DFT results

When CdMg2ZnS4 in P3m1 (P3m1 chemical order, 30% hetero-pairs) is calculated with SCAN+rVV10 (remark: doubtful: it includes the strain energy of another functional's geometry), the formation energy is -1.3 eV per atom. We ran PET-MAD-S 1.6 (machine-learned potential) on HgTe in F-43m and found that its formation energy is -0.2 eV per atom. Measurements on it find a formation enthalpy of -32.2 kJ/mol (cubic, 298 K). When BaZrHf2O7 in C2 is calculated with DFT (PBEsol), the formation energy is -3.4 eV per atom. We ran optPBE-vdW on In4NP2As in I-42m (remark: doubtful: it includes the strain energy of another functional's geometry) and found that its formation energy is -0.1 eV per atom. When VSiP in P4/nmm is calculated with SevenNet-l3i5 (machine-learned potential), the formation energy is -0.5 eV per atom. When Mg2Hg3Se5 in I-4m2 is calculated with PET-MAD-S 1.6 (machine-learned potential), the formation energy is -0.7 eV per atom. We ran HSE06 hybrid DFT on Cd2InSbO6 in R3 and found that its formation energy is -1.4 eV per atom. When BaSnCu2P2 in P-3m1 is calculated with WC (remark: doubtful: it includes the strain energy of another functional's geometry), the formation energy is -0.4 eV per atom. When HfTi5Sn2O in Cm is calculated with r2SCAN meta-GGA, the formation energy is -0.9 eV per atom. We ran r2SCAN meta-GGA on Ca2FePtO6 in R-3 and found that its formation energy is -2.0 eV per atom. When TiTa2VS8 in P2/m is calculated with rVV10, the formation energy is -1.2 eV per atom. We ran MACE-MPA-0 (machine-learned potential) on EuNi4Sb2 in P4_2/mnm and found that its formation energy is -0.3 eV per atom. When Au3In in I4/mmm is calculated with MACE-MPA-0 (machine-learned potential), the formation energy is -0.1 eV per atom. When HfV2N in P4/nmm is calculated with DFT (PBEsol), the formation energy is -0.9 eV per atom. When V2Si in I4/mcm is calculated with SG4, the formation energy is -0.5 eV per atom. We ran DFT (PBEsol) on LaMo2Si2C in P4/mmm and found that its formation energy is -0.5 eV per atom. We ran SevenNet-l3i5 (machine-learned potential) on Ti5Co4Al in P4/mmm and found that its formation energy is -0.4 eV per atom. We ran DFT (PBEsol) on Pt7Ni5 in Pmm2 and found that its formation energy is 0.0 eV per atom. We ran r2SCAN meta-GGA on Sr2CdZnO2Te2 in P3m1 and found that its formation energy is -1.8 eV per atom. When Rh2RuAl4 in R3m is calculated with DFT (PBEsol), the formation energy is -0.4 eV per atom. When Ru2NiSnSi2 in P4/mmm is calculated with rMS-RPBEl, the formation energy is -0.4 eV per atom. When AgBiTe2 in R-3m (initial structure: P-3m1) is calculated with r²SCAN+rVV10, the formation energy is -0.2 eV per atom. When RhInCu2 in Pmm2 is calculated with optB88-vdW (remark: doubtful: it includes the strain energy of another functional's geometry), the formation energy is 0.0 eV per atom. When CsCl-type BaO in Pm-3m is calculated with DFT (PBEsol), the formation energy is -2.3 eV per atom. Experiment gives BaO (Fm-3m) a formation enthalpy of -2.868 eV/atom.